We ran PBEsol + transition-state theory with r²SCAN vibrations on hafnium-on-silicon-site plus silicon monovacancy pair in hafnium disilicide (Cmcm, No. 63) (remark: the same calculation in r2SCAN missed its lab check on diffusion in compounds) and found that its log10 D_d ∥ b (defect diffusivity in cm²/s, T = 300 °C) is -21.1.
We ran HSE06 (partly with r²SCAN force constants) + T-matrix and Boltzmann transport on a substitutional Na impurity at the Ga site in α-gallium sesquioxide (1×10²⁰ cm⁻³ of defects in the -2 charge state, neglecting phonon-carrier scattering) (remark: the same calculation in r2SCAN missed its lab check on dopants that give free carriers; the defect's scattering is probably a little low) and found that its lattice thermal conductivity perpendicular to the c axis at 300 K is 13.2 W/m·K and its lattice contribution to the thermal conductivity in the c direction at 300 K is 14.6 W/m·K.
We ran optB88-vdW//rev-vdW-DF2 on SiHF₂* ⟶ SiHF* + F* at the Si-terminated (011) facet of PtSi (lattice constants b < a < c) (remark: the same calculation in rev-vdW-DF2 missed its lab check) and found that its transition-state energy relative to the adsorbed reactant is 0.62 eV.
We ran r²SCAN on C on Ge's site next to Sn on Ge's site in diamond-cubic Ge (Fd-3m) (at the measured lattice, charge 0, atom: C with 3 Ge at 2.08 Å and 1 Sn at 2.27 Å, part of the defect) and found that its ground-state Bader charge of C is -1.21 e.